Calculations on Cl2 Mn1 O2 Pb2 (I4/mmm, tetragonal) with r2SCAN+rVV10 (remark: without LO-TO splitting) yield a top zone-centre optical mode of 481 cm-1.
Calculations on Al2S2IBr (Cm) (+1.2% shear strain between [010] and [100]) with PET-OMat-S+D3(BJ) (machine-learned potential) (remark: without LO-TO splitting) yield a top zone-centre optical mode of 481 cm-1.
Calculations on Cu4 Mn1 Se4 (I4̄2m, tetragonal) (at 16 GPa) with DFT (PBEsol) (remark: without LO-TO splitting) yield a top zone-centre optical mode of 325 cm-1.
Calculations on In1 Na1 Nb1 Te4 Tl1 (I222, orthorhombic) with PET-OMat-S (machine-learned potential) (remark: without LO-TO splitting) yield a top zone-centre optical mode of 255 cm-1.
With DFT (PBEsol), we obtain for Bi1 La1 O4 (I4₁/a, tetragonal) (remark: without LO-TO splitting) a top zone-centre optical mode of 604 cm-1.
With optB88-vdW, we obtain for Sc2PdCu (P4/mmm) (remark: without LO-TO splitting) a top zone-centre optical mode of 251 cm-1.
With PET-OMAD-S (machine-learned potential), we obtain for Ti2Ru3PtAl2 (P4/mmm) (remark: without LO-TO splitting) a top zone-centre optical mode of 403 cm-1.
Calculations on Sc2Co3Ga (R-3m) with PET-OMat-S (machine-learned potential) (remark: without LO-TO splitting) yield a top zone-centre optical mode of 334 cm-1.
Calculations on V2Ga3 (C2/m) with hybrid DFT (HSE06) (remark: without LO-TO splitting) yield a top zone-centre optical mode of 296 cm-1.
Calculations on Ta1 W3 (P4/mmm, tetragonal) with PET-MAD-S 1.6 (machine-learned potential) (remark: without LO-TO splitting) yield a top zone-centre optical mode of 193 cm-1.
Calculations on Cu1 Ge2 In1 O6 (R3, rhombohedral) with DFT (PBEsol) (remark: without LO-TO splitting) yield a top zone-centre optical mode of 643 cm-1.
With DFT (r2SCAN), we obtain for C4 Cr1 Hf1 Si2 (P3m1, trigonal) (at the lattice parameters of HfTaSi₂C₄) (remark: without LO-TO splitting) a top zone-centre optical mode of 747 cm-1.
Calculations on Cd1 Pb3 S1 Se3 (Imm2, orthorhombic) (-1% isotropic strain within the (001) plane) with rVV10 (remark: without LO-TO splitting) yield a top zone-centre optical mode of 203 cm-1.
With DFT (PBEsol), we obtain for Ag1 Ba2 Ca1 Sr1 (P4/mmm, tetragonal) (remark: without LO-TO splitting) a top zone-centre optical mode of 191 cm-1.
With DFT (PBEsol), we obtain for ordered AuBr₀.₂₅Cl₀.₇₅ (Amm2, orthorhombic) (remark: without LO-TO splitting) a top zone-centre optical mode of 344 cm-1.
Calculations on PdAgZn (I4mm) with DFT (LDA) (remark: without LO-TO splitting) yield a top zone-centre optical mode of 216 cm-1.
Calculations on Nb4Rh4Sn3Sb (P-43m) (-1% biaxial strain in the (111) plane) with DFT (r2SCAN) (remark: without LO-TO splitting) yield a top zone-centre optical mode of 229 cm-1.
Calculations on Bi2 O4 Sr1 (C2/m, monoclinic) (-1% uniaxial deformation along [001]) with PET-MAD-S 1.6+D3(BJ) (machine-learned potential) (remark: without LO-TO splitting) yield a top zone-centre optical mode of 679 cm-1.
Calculations on C5 Ti4 (I4/m, tetragonal) (at the lattice parameters of Ti₄O₅) with DFT (PBEsol) (remark: without LO-TO splitting) yield a top zone-centre optical mode of 708 cm-1.
Calculations on Ag1 Ga1 Hg2 S4 (I4̄2m, tetragonal) with HISS+SOC (remark: without LO-TO splitting) yield a top zone-centre optical mode of 353 cm-1.
Calculations on SnGeSi2O8 (P2/m) with DFT (r2SCAN) (remark: without LO-TO splitting) yield a top zone-centre optical mode of 923 cm-1.
With DFT (r2SCAN), we obtain for P2 Ru3 Ti2 (R3m, rhombohedral) (remark: without LO-TO splitting) a top zone-centre optical mode of 329 cm-1.
With PET-OMAD-S (machine-learned potential), we obtain for As2 Mo1 (C2/m, monoclinic) (remark: without LO-TO splitting) a top zone-centre optical mode of 295 cm-1.
Calculations on NbW3CN3 (P-6m2) with DFT (PBEsol) (remark: without LO-TO splitting) yield a top zone-centre optical mode of 665 cm-1.